Simulation summary

DFT-r2SCAN run on Ag4Ga in P2_1/m, monoclinic finished: volumetric mass density = 9.81 g/cm³, formation energy with respect to competing phases = 17 meV per atom, cohesive energy of the solid = 2.86 eV per atom, total density of states (TDOS) at EF = 0.26 per eV per atom